Computed values

- low-density a-InGaZnO4 model with ρ = 4.75 g·cm⁻³, O atom (bonded to 2 In and 1 Ga at 1.84 to 2.16 Å), sample 8, generated by quenching, no defect introduced: HSE06 on r²SCAN geometries (remark: such values missed their lab check; a learned potential made the glass) ¹⁷O quadrupolar coupling constant C_Q 3.74 MHz
- amorphous In-Ga-Zn oxide (In:Ga:Zn = 3:1:2), O atom (bonded to 1 In, 1 Ga and 1 Zn at 1.82 to 2.08 Å), defect-free, quenched sample 5: HSE06 on r²SCAN geometries (remark: such values missed their lab check; a learned potential made the glass) ¹⁷O quadrupolar coupling constant C_Q 5.86 MHz
- non-crystalline In–Ga–Zn oxide with [In]:[Ga]:[Zn] = 4:1:1, O atom (bonded to 4 In at 2.09 to 2.46 Å), sample 3, generated by quenching, no defect introduced: r²SCAN with semicore states (remark: such values missed their lab check; a learned potential made the glass) ¹⁷O quadrupolar coupling constant C_Q 3.65 MHz
- amorphous In-Ga-Zn oxide (In:Ga:Zn = 4:2:3), O atom (bonded to 2 In and 2 Zn; 3.31 Å from the defect) at interstitial H (charge +1; as a hydroxyl; nearest metals Zn at 2.3 Å, Zn at 2.4 Å, Zn at 2.8 Å, In at 2.9 Å and Zn at 2.9 Å): r²SCAN (remark: such values missed their lab check; a learned potential made the glass) ¹⁷O quadrupolar coupling constant C_Q 2.31 MHz, electric field gradient asymmetry parameter 0.44